First-principles data

crystal & symmetry & system & method & result & measured \\
\hline
FeCoPI & Pmm2 & - & LDA & density of states within about 0.2 eV of the Fermi level 0.569 states/eV per atom; mean Fermi velocity 3.022 10⁵ m/s & - \\
ThCu2Sb2 & P-3m1 & +2.25% biaxial strain in the (0001) plane & GGA-PBEsol & density of states within about 0.2 eV of the Fermi level 0.195 states/eV per atom; energy relative to the unstrained cell 12.86 meV/atom; mean in-plane stress, positive in tension 3.888 GPa & - \\
Ni3CuSn3 & Cm & - & TM & density of states within about 0.2 eV of the Fermi level 0.532 states/eV per atom & - \\
Pt-Pd-Ni compound Pt$_3$PdNi$_4$ & P4mm, No. 99 & - & GGA-PBEsol & density of states within about 0.2 eV of the Fermi level 1.526 states/eV per atom; spin polarisation near the Fermi level -49.38 %; largest spin moment on one atom 0.759 μB; magnetocrystalline anisotropy (positive for an easy axis) 0.431 meV/atom; magnetocrystalline anisotropy per volume (positive for an easy axis) 5.409 MJ/m³; orbital moment of the most magnetic element 0.035 μB & - \\
Cu-Ni-Sn compound Cu$_2$NiSn$_3$ & Cmmm, No. 65 & - & HSE & density of states within about 0.2 eV of the Fermi level 0.312 states/eV per atom & - \\
iron cobalt germanide (FeCo$_2$Ge$_4$) & C2/m, No. 12 & +2.4% biaxial (001) strain at constant perpendicular cell length & BEEF-vdW & density of states within about 0.2 eV of the Fermi level 0.477 states/eV per atom; spin polarisation near the Fermi level -16.18 %; largest spin moment on one atom 0.441 μB & - \\
In4BNP4 & R3m & on the lattice of Ga4BNP4 & r²SCAN & density of states within about 0.2 eV of the Fermi level 0.029 states/eV per atom & - \\
chromium silicide (Cr$_3$Si) & Pm$\bar{3}$n, No. 223 & +2% (001) biaxial strain & r²SCAN & density of states within about 0.2 eV of the Fermi level 0.672 states/eV per atom; mean in-plane stress, positive in tension 10.61 GPa & - \\
Cu$_3$GeTe$_4$ & I$\bar{4}$2m, No. 121 & - & r²SCAN & density of states within about 0.2 eV of the Fermi level 0.440 states/eV per atom & - \\
fcc Fe & Fm$\bar{3}$m, No. 225 & - & MS2 & density of states within about 0.2 eV of the Fermi level 1.021 states/eV per atom; mean Fermi velocity 3.514 10⁵ m/s; spin polarisation near the Fermi level -70.67 %; largest spin moment on one atom 2.741 μB & ordered moment 0.7 μB (fcc, for Fe, metastable fcc phase) \\
Cr-Rh compound CrRh$_5$ & P4/mmm, No. 123 & +2.4% [100] uniaxial strain & GGA-PBEsol & density of states within about 0.2 eV of the Fermi level 1.162 states/eV per atom; energy relative to the unstrained cell 9.895 meV/atom; uniaxial stress, positive in tension 9.887 GPa & - \\
lead germanide (PbGe$_3$) & P$\bar{4}$m2, No. 115 & cell parameters taken from SnGe$_3$ & GGA-PBEsol & density of states within about 0.2 eV of the Fermi level 0.094 states/eV per atom & - \\
HfNiCuAl & P-3m1 & - & GGA-PBEsol & density of states within about 0.2 eV of the Fermi level 0.473 states/eV per atom & - \\
Au-Zn-Ga compound AuZnGa$_2$ & Cmcm, No. 63 & cell parameters taken from CuZnGa$_2$ & GGA-PBEsol & density of states within about 0.2 eV of the Fermi level 0.221 states/eV per atom & - \\
NaUO4 & R-3m & +3.6% biaxial strain in the (0001) plane, other dimensions held & GGA-PBEsol & density of states within about 0.2 eV of the Fermi level 0.446 states/eV per atom; energy relative to the unstrained cell 32.07 meV/atom; mean in-plane stress, positive in tension 9.618 GPa & - \\
AlB2-type TiB2 & P6/mmm & - & r²SCAN+SOC & density of states within about 0.2 eV of the Fermi level 0.134 states/eV per atom & - \\